Computed values

formula & space group & system & functional & result \\
\hline
Cs3Ag3Sb2 & R-3m & Pd on Ag's site & r2SCAN+rVV10, against HSE06's band edges & defect's acceptor level, above the valence-band top 0.95 eV; defect's deepest level, from the nearer band edge 0.83 eV; peak energy of the acceptor's emission 0.53 eV; defect's classical barrier to capture 0.24 eV \\
monoclinic Nb3Mg2Pb4SbO20 & Cm, monoclinic & - & r²SCAN & magnetic moment 0.0 μB per atom \\
tetragonal zirconium nickel tin antimonide (Zr15Ni16Sn14Sb2) & I-42m, tetragonal & - & r²SCAN & density 7.68 g/cm³; energy above competing phases 49 meV/atom; cohesive energy 5.17 eV/atom; states at Fermi level 0.41 per eV per atom \\
triclinic Cr2O5Te & P-1, triclinic & start: r²SCAN & G0W0@r2SCAN & band gap by G0W0 from r2SCAN 2.38 eV; least direct gap within one spin by G0W0 from r2SCAN 2.53 eV; splitting of the conduction edge between the spins by G0W0 from r2SCAN 0.00 eV; splitting of the valence edge between the spins by G0W0 from r2SCAN 0.00 eV \\
tetragonal hafnium zirconium oxide (HfZr3O8) & P-42m, tetragonal & - & r²SCAN & bulk modulus 190 GPa \\
monoclinic InSbO4(11-1) surface & P2/c, monoclinic & - & r²SCAN & surface energy 1.1 J/m² \\
alpha-TaBiO4(010) surface & - & - & r²SCAN & semilocal ionisation energy 5.24 eV; semilocal electron affinity 1.70 eV \\
Na2MgGeO4 & C2221 & - & HSE06 & theoretical band gap 5.0 eV \\